First-principles data

HSE06-D3(BJ)//r2SCAN+rVV10 with a ωB97M-V cluster correction gives the reaction SiH3CH3(g) → SiH3* + CH3* (dissociative adsorption; SiH3 goes to the Sn atom and CH3 to the Ge atom) at the two atoms of one dimer (bare Ge and bare Sn) on otherwise H-saturated Ge(001)(2×1) (A = 2.56 nm² per surface cell) (remark: r2SCAN+rVV10 missed its lab check on barriers; the saddle covers only part of the step) an activation energy with respect to the adsorbed reactant of 1.53 eV and a ΔETS with reactants at infinite separation as reference of 0.94 eV.

RPBE ΔSCF on r2SCAN+rVV10 geometries predicts that an O atom (bonded to Mo, and to Ti of the surface) of intact adsorbed MoOCl4 on bare TiN(100) (coverage 0.86 per nm²) (remark: its lab check passed, but had no case like this; partly dissociated, with a bond stretched by over 18%; may be in another magnetic state) has an O 1s core-level binding energy relative to EF (calibrated against one experimental peak) of 529.30 eV.

DFT-r2SCAN gives IrAl (CsCl prototype), Σ3 (111)[1-10] symmetric tilt GB, O interstitial (A = 0.62 nm² per solute) (remark: not checked against measurements) a segregation energy of the most favorable segregation site, with respect to an interstitial site in bulk IrAl (negative for binding) of -2.46 eV.

PBEsol on HSE06 geometries gives Ti on Si's site next to interstitial O in 4H-SiC (P63mc) (4H polytype, charge +1, spin 1/2, on the quasi-cubic site of Si, about Cs symmetry, nucleus: Si with 4 C at 1.87 to 1.91 Å, 4.75 Å from the atom with the most spin) a Voronoi spin population of the atom of 0.017 electrons.

r2SCAN on r2SCAN+rVV10 geometries gives a Ru atom (in C8H10O2Ru; bonded to 6 C, and to O of the surface) of the adsorbed product of the step Ru(dmbd)(CO)3 → Ru(dmbd)(CO)2* + CO* (dmbd = 2,3-dimethylbutadiene) on Pt(111)-(2×2)-O (θ = 1/4, fcc sites) (θ = 0.94 nm⁻²) (remark: the program warned about the relaxation's electronic state; the product may have lower forms) a ground-state q_Bader(Ru) of 0.83 e, a final-state partial charge on Ru from Bader analysis, including the charge of the core hole of 0.44 e and a Bader electrons gained by the adsorbate upon core-hole creation (overestimates the charge transfer) of 1.03.

r2SCAN+rVV10 on r2SCAN geometries predicts that cleavage on the (0001) plane of ZnO (P63mc) (wurtzite structure, with a stepped cut in a cell of 6.48 × 6.48 Å at 60°) (remark: not checked against measurements; may depend on the slab's thickness) has a Griffith work of fracture after relaxation (both fracture surfaces together, lowest-energy structure identified by r2SCAN) of 3.45 J/m2.

BEEF-vdW on rev-vdW-DF2 geometries predicts that an ordered monolayer of the phosphonic acid C12H11O3P (R-PO(OH)2 → RPO3H* + H*, R = biphenyl-4-yl, H* on a surface anion) on clean (10-10) facet of GaN (areal density 2.43 nm⁻², 2-molecule supercell) (remark: this kind of calculation missed its lab check; such changes were mostly too negative; protons moved, so the layer isn't quite the equation's product) has a WF shift vs. uncoated substrate (flat-band vacuum-level step) of 1.25 eV.

RPBE//rev-vdW-DF2 predicts that the reaction H2O* + Cl* → HCl* + OH* on Mo(110) precovered with 5.3 Cl per nm² (1.12 nm² cell) (remark: the layer rearranges into a higher form than its reference, and a lower one may exist; the saddle has no imaginary mode on a rigid slab) has a barrier height from the separately adsorbed reactants of 0.91 eV.

r2SCAN-D4//ωB97X-D3(BJ) predicts that the gas-phase conversion of the N,N'-dimethylacetamidinate complex Rh(Me-amd)(CO)2 to RhH(Me-amd)(CH3)(CO)2 by oxidative addition of CH4 (Me-amd: N,N'-dimethylacetamidinate) (remark: the same calculation in ωB97M-V missed its lab check on transition metals' reaction enthalpies) has a H(products) − H(reactants) at 298 K of 93.5 kJ mol⁻¹.

DFT-PBEsol gives Zn solute at the coincidence interface between Ru(0001) and Ti(0001) (one solute atom per 1.01 nm², with Ti strained 2.2% and 2.2% to fit a 16:13 surface-cell match at 13.9° rotation) (remark: the same calculation in r2SCAN missed its lab check; an idealized interface, with no sites tried inside the Ti; the conductor would break within itself first) a ΔW_sep per solute atom (Rice-Wang), solute on the Ti fracture surface, negative for embrittlement of -0.32 eV.

rev-vdW-DF2 gives CH2OH adsorbed on Ir(111) precovered with 1.9 (MeCp) per nm² (1.61 nm² cell) (remark: this method missed its lab check on clean surfaces) a formation energy E_f with respect to gaseous CH4, H2O and H2 of 0.95 eV.

PBEsol at r2SCAN's lattice predicts that a P–Cd defect pair (P_In–Cd_In) in ZB indium phosphide (charge -1, C1 symmetry, local vibrational mode: the 2nd highest of 10) has an ω_harm (64-site cell, 1 k-point) of 381 1/cm.

ωB97M-V/SMD//B3LYP-D4 with 12 explicit outer waters plus a DLPNO-CCSD(T) correction found without them predicts that the aqueous-phase ligand exchange [Ru(C2H4NO2)(H2O)4]⁺ + C2H4NO2⁻ → [Ru(C2H4NO2)2(H2O)2] + 2 H2O (ligand, in any protonation state: glycinate) (remark: the same calculation in ωB97M-V/SMD missed its lab check; the method's mean absolute error on like measurements is 2.3 log units) has a log10 K_assoc at T = 25 °C of 13.0.

r2SCAN+rVV10 predicts that the reaction Si-O + CH3OH → Si-OCH3 + H-O of one molecule with one Si-O bond in Zn2SiO4 with an amorphous structure (bare glass, at a typical 1.62 Å Si–O bond, attacked Si bonded to 4 O, leaving O to 1 Si and 2 Zn at 120° and 141° to the bond) (remark: a learned potential made the glass) has a Bader charge on the attacked Si atom of 3.23 e and a Bader charge of the leaving oxygen of -1.49 e.

HISS gives a vacancy–Sc defect pair (Vac_O–Sc_Hf) in monoclinic hafnium oxide (oxygen site having 3 hafnium neighbours, mean distance 2.08 Å, excess of spin-up over spin-down worth 1 μB at charge 0 and 0 μB at charge -1, charge -1 relaxed to a metastable form) (remark: such values missed their lab check) a photon energy of vertical emission on electron capture at charge 0, if radiative of 0.31 eV and a vertical electron photoionization energy of the defect in charge state -1 of 2.39 eV.

r2SCAN+rVV10 gives near-interface V_O, amorphous SiO2 on 1L MoS2 (interface 2, 5.5 Å into a-SiO2, site CN = 2 (Si), εF at VBM of ML-MoS2, μ set by the O2 molecule) (remark: one site in one model; not converged with the cell's size; not checked against measurements) a formation energy, charge state +2 of 7.59 eV.